DFT results

Q: What does HSE06 give for Ba24Hf5O36Ru (P-3)?
A: The calculated band gap E_g is 2.19 eV.